First-principles data

WNbCSn (P-6m2) by LDA (VWN) -> average DOS within approximately ±0.2 eV of the Fermi level 0.665 states/eV per atom
ZrIr$_2$Li (#123), with the lattice vectors of ZrIr$_2$Zn by PBEsol -> electron-phonon resistivity at 300 K 20.7 μΩ cm
AlSe (#225) by MACE-MPA-0 (machine-learned potential) -> atomic volume 20.3 Å3/atom
TiGe (#187) by HSE06 -> calculated bandgap 0.00 eV
V$_5$In (#65) by LDA -> average DOS within approximately ±0.2 eV of the Fermi level 0.853 states/eV per atom
Zn$_2$Ge (#225) by LDA+SOC -> average DOS within approximately ±0.2 eV of the Fermi level 0.220 states/eV per atom, Fermi velocity averaged over the Fermi surface 10.29 10⁵ m/s
B2 CoGa (Pm-3m), +3% biaxial strain in the (111) plane by r²SCAN -> average DOS within approximately ±0.2 eV of the Fermi level 0.670 states/eV per atom, Fermi velocity averaged over the Fermi surface 2.495 10⁵ m/s, total energy per atom referenced to zero strain 24.93 meV per atom, average in-plane stress (tensile positive) 10.95 GPa
AgAu4Sn (F-43m) by TM -> atomic volume 19.2 Å3/atom